Computed values

Within vdW-DF-cx, CaLaS2F in P4/nmm, no. 129 is found to have an E_form of -2.9 eV atom⁻¹.
Nb3CuAu2Zn6 in Cmmm (-1.2% uniaxial strain along [010]) was studied in HISS+SOC, where its calculated band gap equals 0.0 eV.
Within DFT-PBEsol, CaFe2O3 in Immm, no. 71 is found to have a volume of 11 A^3/atom.
Within DFT-PBEsol, YZrSnC in P-3m1, no. 164 is found to have a bulk modulus B of 107 GPa.
Within DFT-HSE06, Li3Mg2BiO6 in C2/m is found to have a volume of 10 A^3/atom.
Within vdW-DF-C09, HfNiAg in I4mm, no. 107 is found to have a volume of 16 A^3/atom.
TiHfWC3 in Imm2, no. 44 was studied in HSE12s, where its near-Fermi-level density of states (DOS, window half-width ≈ 0.2 eV) equals 0.241 states/eV per atom.
Within DFT-r2SCAN, Eu3InO in Pm-3m, no. 221 is found to have a volume of 25 A^3/atom.
copper zinc tin sulphide (Cu2ZnSnS4) in I-4, no. 82 ([001] axis strained uniaxially by +3%) was studied in SevenNet-l3i5 (machine-learned potential), where its E_strain equals 2.265 meV/atom and its axial stress under uniaxial loading (tensile positive) equals 1.221 GPa.
CuAsSe in P-3m1, no. 164 was studied in optPBE-vdW, where its E_form equals -0.1 eV atom⁻¹.
Within DFT (LDA), NaGaO2 in I-42d (-2% biaxial strain in the (100) plane) is found to have an E_strain of 4.703 meV/atom and an average of the two in-plane principal stresses (tension taken as positive) of -2.893 GPa.
Within DFT-HSE06, Ti3Ni2Zn3 in P-62m, no. 189 is found to have a volume of 14 A^3/atom.